Formula & Space group & Functional & Energy of formation [eV per atom] \\
\hline
orthorhombic Zn$_{3}$ZrS$_{5}$ & Pmc2$_{1}$ & r2SCAN+rVV10 & -1.22 \\